DFT results

compound  space group  case  functional  result
Cu2BeGeTe4  I-42m, tetragonal  temperature: 300  Boltzmann equation in r²SCAN+rVV10  ⟨Γ/ω⟩ (phonon BTE, r2SCAN, 300 K) 0.91 %; fractional contribution of intermode tunnelling to κph at T = 300 K from the phonon Boltzmann equation in r2SCAN 0.52 %
cubic Gd2O3  -  temperature: 300  Boltzmann equation in r²SCAN  ⟨Γ/ω⟩ (phonon BTE, r2SCAN, 300 K) 1.53 %
Ti9SnO20  C2/m  -  Boltzmann equation in r²SCAN  ⟨Γ/ω⟩ (phonon BTE, r2SCAN, 300 K) 16.40 %
AgSbTe  Pnma, orthorhombic  temperature: 300  Boltzmann equation in r²SCAN+rVV10  ⟨Γ/ω⟩ (phonon BTE, r2SCAN, 300 K) 4.75 %; fractional contribution of intermode tunnelling to κph at T = 300 K from the phonon Boltzmann equation in r2SCAN 8.10 %
Mg6Al7  R-3m, rhombohedral  temperature: 300  Boltzmann equation in r²SCAN  ⟨Γ/ω⟩ (phonon BTE, r2SCAN, 300 K) 2.30 %; fractional contribution of intermode tunnelling to κph at T = 300 K from the phonon Boltzmann equation in r2SCAN 13.33 %
Li2MgH4  Cmmm, orthorhombic  temperature: 300  Boltzmann equation in r²SCAN+rVV10  ⟨Γ/ω⟩ (phonon BTE, r2SCAN, 300 K) 8.67 %
Li3Ba2NbN4  C2/c, monoclinic  -  Boltzmann equation in r²SCAN  ⟨Γ/ω⟩ (phonon BTE, r2SCAN, 300 K) 38.97 %
GeSi7O16  P3121, trigonal  -  Boltzmann equation in r²SCAN  ⟨Γ/ω⟩ (phonon BTE, r2SCAN, 300 K) 1.85 %
PtAlO4  Cmmm, orthorhombic  temperature: 300  Boltzmann equation in r²SCAN  ⟨Γ/ω⟩ (phonon BTE, r2SCAN, 300 K) 0.54 %; fractional contribution of intermode tunnelling to κph at T = 300 K from the phonon Boltzmann equation in r2SCAN 0.21 %
MgHg2Se3  Imm2  -  Boltzmann equation in r²SCAN+rVV10  ⟨Γ/ω⟩ (phonon BTE, r2SCAN, 300 K) 9.92 %
LiMgAlMo3O12  Pna21, orthorhombic  temperature: 300  Boltzmann equation in r²SCAN  ⟨Γ/ω⟩ (phonon BTE, r2SCAN, 300 K) 5.52 %; fractional contribution of intermode tunnelling to κph at T = 300 K from the phonon Boltzmann equation in r2SCAN 66.75 %
Sc3MoN4  P-1, triclinic  temperature: 300  Boltzmann equation in r²SCAN  ⟨Γ/ω⟩ (phonon BTE, r2SCAN, 300 K) 0.79 %
K2SO3  P-3m1, trigonal  -  Boltzmann equation in r²SCAN  ⟨Γ/ω⟩ (phonon BTE, r2SCAN, 300 K) 51.69 %
W7MoSe16  P-6m2  -  Boltzmann equation in r²SCAN+rVV10  ⟨Γ/ω⟩ (phonon BTE, r2SCAN, 300 K) 0.20 %; isotropically averaged lattice contribution to the thermal conductivity at 300 K (vdW-corrected r2SCAN) 32.4 W/(m K)
Y2GaTe  R-3m, rhombohedral  temperature: 300  Boltzmann equation in r²SCAN  ⟨Γ/ω⟩ (phonon BTE, r2SCAN, 300 K) 1.10 %; fractional contribution of intermode tunnelling to κph at T = 300 K from the phonon Boltzmann equation in r2SCAN 1.82 %
K3Tl(TeO3)2  P-3  -  Boltzmann equation in r²SCAN  ⟨Γ/ω⟩ (phonon BTE, r2SCAN, 300 K) 19.00 %
Tl2HgSnSe4  I-42m  -  Boltzmann equation in r²SCAN+rVV10  ⟨Γ/ω⟩ (phonon BTE, r2SCAN, 300 K) 11.66 %
Rb4CdBr6  R-3c, rhombohedral  -  Boltzmann equation in r²SCAN  ⟨Γ/ω⟩ (phonon BTE, r2SCAN, 300 K) 7.41 %
Tl2Hg3Te4  C2/c, monoclinic  -  Boltzmann equation in r²SCAN+rVV10  ⟨Γ/ω⟩ (phonon BTE, r2SCAN, 300 K) 8.80 %
MnPdCr4S8  F-43m, cubic  temperature: 300  Boltzmann equation in r²SCAN  ⟨Γ/ω⟩ (phonon BTE, r2SCAN, 300 K) 1.27 %; fractional contribution of intermode tunnelling to κph at T = 300 K from the phonon Boltzmann equation in r2SCAN 8.83 %
SrIn2As2  R-3m, rhombohedral  temperature: 300  Boltzmann equation in r²SCAN  ⟨Γ/ω⟩ (phonon BTE, r2SCAN, 300 K) 1.00 %; fractional contribution of intermode tunnelling to κph at T = 300 K from the phonon Boltzmann equation in r2SCAN 1.39 %
PbSnTeSe  R3m  -  Boltzmann equation in r²SCAN+rVV10  ⟨Γ/ω⟩ (phonon BTE, r2SCAN, 300 K) 10.09 %
AgHg2GaSe2S2  Cm, monoclinic  -  Boltzmann equation in r²SCAN+rVV10  ⟨Γ/ω⟩ (phonon BTE, r2SCAN, 300 K) 9.43 %
Li2BeI4  Pnma  temperature: 300  Boltzmann equation in r²SCAN+rVV10  ⟨Γ/ω⟩ (phonon BTE, r2SCAN, 300 K) 18.12 %